Computed values

compound	space group	system	functional	remark	result
alpha-Al2O3	R-3c	vacancy-vacancy pair (VO–VO), charge -1, spin 1/2, about Ci symmetry, nucleus: O with 4 Al at 1.86 to 1.96 Å, 3.84 Å from the atom with the most spin, mean of 2 alike	r2SCAN on HSE06 geometries	-	quadrupolar coupling constant χ of oxygen-17 2.30 MHz; spin density integrated over the atom's Voronoi cell 0.008 electrons
HfZrO4	Pc	Cu on Hf's site, polar orthorhombic phase, Hf and Zr in alternate (001) planes, charge -2, spin 1/2, about C1 symmetry, nucleus: O with 1 Hf at 2.11 Å, 2 Zr at 2.12 to 2.21 Å and 1 Cu at 2.19 Å, 2.19 Å from the atom with the most spin	r2SCAN on HSE06 geometries	-	quadrupolar coupling constant χ of oxygen-17 -0.72 MHz; spin density integrated over the atom's Voronoi cell 0.058 electrons
low quartz (SiO2)	-	Ge-N pair (GeSi–NO), charge +1, spin 1, about C1 symmetry, nucleus: O with 2 Si at 1.58 to 1.64 Å, 2.6 Å from the atom with the most spin	r2SCAN on HSE06 geometries	-	quadrupolar coupling constant χ of oxygen-17 -4.64 MHz; spin density integrated over the atom's Voronoi cell 0.080 electrons
monoclinic HfO2	P21/c	Fe on Hf's site, charge +2, spin 3, about C1 symmetry, nucleus: O with 1 Fe at 2.21 Å and 2 Hf at 2.22 to 2.26 Å, 2.21 Å from the atom with the most spin	r2SCAN on HSE06 geometries	a lower, rearranged state exists	quadrupolar coupling constant χ of oxygen-17 -12.3 MHz; spin density integrated over the atom's Voronoi cell 0.893 electrons
alpha-quartz GeO2	P3121	B on Ge's site, charge +1, spin 1, about C1 symmetry, nucleus: O with 1 B at 1.56 Å and 1 Ge at 1.90 Å, with the most spin	DD-PBE0 on HSE06 geometries	a lower, rearranged state exists; the sign means little, as η is near 1	quadrupolar coupling constant χ of oxygen-17 -13.2 MHz
ZnGaInO4	P2/m	Hf-O pair (Hf(In)–O(i)), Ga and Zn ordered in rows, charge 0, spin 1/2, on the In site with 6 O at a mean 2.19 Å, about Cs symmetry, nucleus: O with 1 Zn at 1.98 Å and 3 In at 2.09 to 2.21 Å, 2.51 Å from the atom with the most spin, mean of 2 alike	r2SCAN on HSE06 geometries	this charge is never the stable one	quadrupolar coupling constant χ of oxygen-17 1.30 MHz; spin density integrated over the atom's Voronoi cell 0.033 electrons
wurtzite ZnO	P6_3mc	substitutional N on the O site (NO), charge +1, spin 1, about C1 symmetry, nucleus: O with 4 Zn at 1.96 to 1.99 Å, 3.15 Å from the atom with the most spin	r2SCAN on HSE06 geometries	this charge is never the stable one	quadrupolar coupling constant χ of oxygen-17 -0.84 MHz; spin density integrated over the atom's Voronoi cell 0.046 electrons
beta-Ga2O3	C2/m	Cr on Ga's site, charge +2, spin 1/2, on the Ga site with 4 O at a mean 1.84 Å, about Cs symmetry, nucleus: O with 1 Cr at 1.69 Å and 1 Ga at 2.14 Å, 1.69 Å from the atom with the most spin	hybrid DFT (HSE06)	the sign means little, as η is near 1	quadrupolar coupling constant χ of oxygen-17 2.66 MHz; asymmetry parameter η 0.99
monoclinic ZrO2	P2_1/c	substitutional La on the Zr site (LaZr), charge +2, spin 3/2, about C1 symmetry, nucleus: O with 3 Zr at 2.09 to 2.27 Å and 1 O at 2.31 Å, 5.33 Å from the atom with the most spin	r2SCAN on HSE06 geometries	a lower, rearranged state exists	quadrupolar coupling constant χ of oxygen-17 -6.56 MHz; spin density integrated over the atom's Voronoi cell 0.408 electrons